DFT results

* a-HfO2 with OH coverage of 6.7 nm⁻², surface Hf atom (bonded to 6 O, and to O of the adsorbate; 3.2 Å below the adsorbate-free surface's top heavy atom) beside intact adsorbed acetic acid, adsorption density 0.84 nm⁻²: r2SCAN ΔSCF on r2SCAN+rVV10 geometries (remark: its lab check passed, but had no case like this; one small patch, and a learned potential made the glass; less sure for a transition metal in a compound) Hf 4f7/2 binding energy shift relative to the substrate peak 0.38 eV, ΔBE_initial(Hf 4f7/2) vs. substrate peak 0.28 eV, Hf 4f7/2 XPS shift due to final-state effects, measured from the substrate's own peak 0.10 eV